DFT results

crystal  space group  functional  density of states within about 0.4 eV of the Fermi energy [states/eV per atom]
TiNbZnSn  Pmmm  r2SCAN  0.480